Formula	Symmetry	Case	Method	Remark	Result
SnZn8Mg3	P3m1	-	HSE06 hybrid DFT	-	electronic density of states near the Fermi level (within about 0.4 eV) 0.244 states/eV per atom
Al2Ga2N3As	Cm	neutral vacant Ga site (site 4 of 4), 32-atom cell	r2SCAN meta-GGA	-	electronic density of states near the Fermi level (within about 0.4 eV) 0.074 states/eV per atom
Ga4Pt3IrLa2	C222	-	DFT (PBEsol)	-	electronic density of states near the Fermi level (within about 0.4 eV) 0.565 states/eV per atom
MoP	P-6m2	Zn-for-Mo substitution, 1 in 27	HSE06 hybrid DFT	-	electronic density of states near the Fermi level (within about 0.4 eV) 0.305 states/eV per atom
CoPtNi2Al2	P4mm	Ru substituting for Co, 1 in 4	HISS	-	electronic density of states near the Fermi level (within about 0.4 eV) 0.300 states/eV per atom; spin polarization near the Fermi level 1.26 %; net spin magnetic moment per cell 6.473 μ_B; maximum spin magnetic moment on a single atom 1.933 μ_B
GaAlPtAg3	Pm	-	WC	-	electronic density of states near the Fermi level (within about 0.4 eV) 0.278 states/eV per atom
Au4Ca3Ge2	C2/m	-	HSE06 hybrid DFT	-	electronic density of states near the Fermi level (within about 0.4 eV) 0.358 states/eV per atom
Cr3Zn2O8	C2/m	Al-for-Zn substitution, 1 in 4	DFT (PBEsol)	-	electronic density of states near the Fermi level (within about 0.4 eV) 0.464 states/eV per atom; spin polarization near the Fermi level 100 %; net spin magnetic moment per cell 13 μ_B; maximum spin magnetic moment on a single atom 1.934 μ_B
Sr2MgCu3As4	P-4m2	Ge substituting for As (site 2 of 3), 1 in 16	HSE12	-	electronic density of states near the Fermi level (within about 0.4 eV) 0.108 states/eV per atom
CuAg5	P4/mmm	-	HSE06 hybrid DFT	-	electronic density of states near the Fermi level (within about 0.4 eV) 0.232 states/eV per atom
NiV3	Pm-3n	Ti-for-vanadium substitution, 1 in 24	r2SCAN meta-GGA	-	electronic density of states near the Fermi level (within about 0.4 eV) 1.227 states/eV per atom
NbW2TiO8	Pmm2	Pd-for-W substitution (site 2 of 2), 1 in 4	HSE06 hybrid DFT	doubtful: the average over energy may be far from the value at the Fermi level itself, and can even change the other way	electronic density of states near the Fermi level (within about 0.4 eV) 0.129 states/eV per atom
Ga2InPtLa	P4/nmm	-	HSE06 hybrid DFT	-	electronic density of states near the Fermi level (within about 0.4 eV) 0.358 states/eV per atom
D019 InTi3	P63/mmc	-	DFT (PBEsol)	-	electronic density of states near the Fermi level (within about 0.4 eV) 1.239 states/eV per atom
Y2GaSi2	P4/mbm	neutral Y-on-Ga antisite, 30-atom cell	DFT (PBEsol)	-	electronic density of states near the Fermi level (within about 0.4 eV) 0.417 states/eV per atom
Cr2Hf3C2N3	R3m	-	DFT (PBEsol)	-	electronic density of states near the Fermi level (within about 0.4 eV) 0.463 states/eV per atom; spin polarization near the Fermi level 39.99 %; maximum spin magnetic moment on a single atom 1.722 μ_B